DFT results

- Mg₂In₂S₃Te₂ (space group P3̄m1): r2SCAN+D3(BJ) energy of formation -1.01 eV/atom
- LaZnGa (space group C2/m): HSE06 (remark: doubtful: it includes the strain energy of another functional's geometry) energy of formation -0.62 eV/atom
- BaPbSn₂O₆ (space group Pmm2): LDA (remark: doubtful: it includes the strain energy of another functional's geometry) energy of formation -2.13 eV/atom
- VMoNi₈ (space group P4/m): AM05 (remark: doubtful: it includes the strain energy of another functional's geometry) energy of formation -0.15 eV/atom
- Cd₃HgSSe₃ (space group Pm): LDA (remark: doubtful: it includes the strain energy of another functional's geometry) energy of formation -0.44 eV/atom
- Mg₂PSb₃ (space group Cmc2₁): PBEsol energy of formation 0.02 eV/atom
- Au2BiScSe4 (space group Amm2): mBEEF (remark: doubtful: it includes the strain energy of another functional's geometry) energy of formation -0.46 eV/atom
- Nb₄FeIr₃ (space group I4/mmm): r²SCAN energy of formation -0.33 eV/atom
- scandium(III) telluride (Sc₂Te₃) (space group Fddd): PET-OMat-S (machine-learned potential) energy of formation -1.23 eV/atom
- TiMo₂Se₆ (space group P3m1): r2SCAN+D3(BJ) energy of formation -0.88 eV/atom
- Zr4IrRh3As4 (space group P-43m): vdW-DF-cx (remark: doubtful: it includes the strain energy of another functional's geometry) energy of formation -0.97 eV/atom
- Mg₃ZnAl₂P₂N₈ (space group P1): PBEsol energy of formation -1.02 eV/atom